GaAlIn6Sb8 (Amm2) by PBEsol+D3 → ΔE_mix vs. I-42m In3GaSb4 and I-42m In3AlSb4 0.182 meV/atom